First-principles data

* tachyhydrite (CaMg₂Cl₆·12H₂O): r2SCAN+rVV10 shifted to the HSE06 gap energy at which direct absorption first reaches 1 per micrometre 6.85 eV, calculated optical absorption onset relative to Eg 0.07 eV, energy at which direct absorption first reaches 10 per micrometre 7.51 eV, α_direct at λ = 589 nm 0.00 per μm, theoretical maximum power conversion efficiency of a 0.5 μm thick solar cell from direct absorption 0.0 %
* Ca₂Mg (P4/mmm): r2SCAN position of the reflectivity dip 470 nm, reflectance at the local minimum of the reflection spectrum 53 %
* Mn₅Ta₄W (P4/mmm): r2SCAN Fermi-level DOS projected onto Ta 5d orbitals (per eV per Ta atom) 0.17, Fermi-level DOS projected onto W 5d orbitals (per eV per W atom) 0.41, Fermi-level DOS projected onto Mn 3d orbitals (per eV per Mn atom) 0.28
* PuTaN3 (Pnma): HSE06 calculated minimum direct energy gap 1.44 eV